First-principles data

## Ir(C₂H₄)* → Ir* + C₂H₄* on the Ir(100) surface
rev-vdW-DF2 results
remark: an earlier saddle may be higher
breaking Ir-C bond distance at the TS: 3.28 angstrom
ν_imag of the transition state (magnitude, slab frozen): 107 1/cm
q_Bader(ads) at the TS: -0.17 e
E_ZPE(TS) − E_ZPE(IS): -0.03 eV